At the r²SCAN+rVV10 level, Bi (Cmmm) shows a states at Fermi level with spin-orbit coupling of 0.50 per eV per atom. According to r2SCAN, MnPtZn4 (P21/m) has a states at Fermi level with spin-orbit coupling of 0.28 per eV per atom and a cohesive energy with spin-orbit coupling of 2.68 eV/atom. At the r2SCAN level, Ba2Au5Ga3 (P-4m2) shows a states at Fermi level with spin-orbit coupling of 0.33 per eV per atom. According to r2SCAN, Zr6Pt2P (P-62m) has a states at Fermi level with spin-orbit coupling of 0.88 per eV per atom and a cohesive energy with spin-orbit coupling of 6.14 eV/atom. According to r2SCAN, Pd6AuGe (P4/mmm) has a states at Fermi level with spin-orbit coupling of 0.69 per eV per atom. At the r2SCAN level, SrCu2Sb2 (P4/nmm) shows a states at Fermi level with spin-orbit coupling of 0.30 per eV per atom. At the r2SCAN level, MgIr4Zn2Ge (P4/mmm) shows a states at Fermi level with spin-orbit coupling of 0.25 per eV per atom. At the r2SCAN level, NbMnPt2 (P4/mmm) shows a states at Fermi level with spin-orbit coupling of 0.28 per eV per atom and a cohesive energy with spin-orbit coupling of 5.58 eV/atom. According to r2SCAN, PdAuGa4 (I41/amd) has a states at Fermi level with spin-orbit coupling of 0.35 per eV per atom. According to r2SCAN, PdCuAgAu (P4mm) has a states at Fermi level with spin-orbit coupling of 0.28 per eV per atom. According to r2SCAN, TlCu4Se3 (P4/mmm) has a states at Fermi level with spin-orbit coupling of 0.35 per eV per atom. At the r2SCAN level, Rh2AuZn3 (Cmmm) shows a states at Fermi level with spin-orbit coupling of 0.17 per eV per atom. According to r2SCAN, SrPdPtGa5 (Imm2) has a states at Fermi level with spin-orbit coupling of 0.26 per eV per atom. At the r2SCAN level, Ti2CrIr (P4/mmm) shows a states at Fermi level with spin-orbit coupling of 0.47 per eV per atom and a cohesive energy with spin-orbit coupling of 5.34 eV/atom. According to r²SCAN+rVV10, Tl2MnUSe4 (P2/m) has a states at Fermi level with spin-orbit coupling of 0.26 per eV per atom. According to r2SCAN, VW3P8 (Cm) has a states at Fermi level with spin-orbit coupling of 0.26 per eV per atom and a cohesive energy with spin-orbit coupling of 4.99 eV/atom.